ZnO(0001) (wurtzite, hydroxylated, 5.6 bridging OH/nm²), surface Zn atom (bonded to H and 3 O; 1.0 Å below the adsorbate-free surface's top heavy atom) beside reacted SiH4 (split into SiH3 (on O) and H (on Zn)), θ = 0.92 nm⁻² by r2SCAN+rVV10 (remark: the slab has an unscreened polarization field; other products may be lower) -> bond length Zn-H 1.57 Å, shortest bond length Zn-O 2.04 Å, longest bond length Zn-O 2.06 Å